According to HSE06@PBE, a film, in (111) orientation, of cadmium fluoride (CdF2) (thickness ≈ 10 Å, Br substituted for the outermost F) has an E_vac − E_VBM of 7.93 eV.